PbTiO3 in C2/c, Sb substituting for Pb (site 2 of 2), 1 in 8 | DFT (PBEsol) | a-axis lattice constant: 11.29 angstrom | lattice parameter b: 10.37 angstrom | unit-cell edge length c: 5.980 angstrom | average nearest-neighbor distance at the 4-coordinate dopant site: 2.100 angstrom | volume change per atom: -0.802 %
FeSi2 in Cmce | mBJ | computed largest eigenvalue gap in the neighborhood of the Fermi level: 0.755 eV | computed electronic gap between occupied and empty levels: 0.755 eV [expt.: band gap = 0.88 eV (thermal gap extrapolated to 0 K, intrinsic resistivity)]
tetragonal Mg6GaSn in P4/mmm, As atom occupying a Sn lattice site, 1 of 8 replaced | DFT (r2SCAN) | DOS near E_F (about ±0.4 eV): 0.344 states/eV per atom
rhombohedral La2NiZnO6 in R-3, (11-20) facet, film thickness 8.2 Å | hybrid DFT (HSE06) | computed minimum direct band gap: 1.774 eV
rhombohedral InAlO2 in R-3m, Ti atom occupying an Al lattice site, 1 of 7 replaced | DFT (PBEsol) (remark: doubtful) | substitutional energy: 0.10 eV
tetragonal Nb2Co2GaSb in I-42d | SevenNet-l3i5+D3(BJ) (machine-learned potential) | VRH shear modulus G: 39.81 GPa | modulus of elasticity (Hill average): 111.1 GPa | elastic stiffness constant C11: 263.3 GPa | elastic stiffness constant C12: 132.0 GPa | elastic stiffness constant C13: 135.0 GPa | elastic stiffness constant C33: 262.8 GPa
tetragonal MgCu2SiSe4 in I-42m | PET-OMat-S (machine-learned potential) | bulk modulus B: 61 GPa
hexagonal Mg4IrPtSi2 in P-6m2, (11-20) facet, film thickness 4.2 Å | DFT (r2SCAN) | ⟨d_NN⟩: 2.545 angstrom | film thickness t from the outermost nuclear positions: 2.477 angstrom | shortest interatomic distance: 2.249 angstrom
monoclinic La6Sb3As2Te in C2/m, neutral missing As atom, 36-atom supercell | hybrid DFT (HSE06) | DOS near E_F (about ±0.4 eV): 0.294 states/eV per atom
monoclinic Rh3PtTe8 in C2/m, neutral B interstitial, 36-atom supercell, referenced to the pure elements | DFT (r2SCAN) | E_form: 1.78 eV
trigonal Zr4V2C3N3 in P3m1 | DFT (r2SCAN) (remark: doubtful) | a-axis lattice constant: 3.217 angstrom | unit-cell edge length c: 15.35 angstrom
1T-TiS2, Au atom occupying a Ti lattice site, 1 of 9 replaced | HSE06+D3(BJ) (remark: doubtful: it includes the strain energy of another functional's geometry) | substitutional energy: 6.49 eV